First-principles data

Compound, Symmetry, System, Functional, "Longitudinal modulus, as AMSET was given it [GPa]"
orthorhombic GeSSb, Pnna, "temperature: 600, bands: hse06, carriers: electrons, doping: 19", strained cells' stresses (r2SCAN+rVV10), 40
pyrite-type germania, -, "temperature: 300, bands: hse06, carriers: electrons, doping: 19", strained cells' stresses (r2SCAN), 509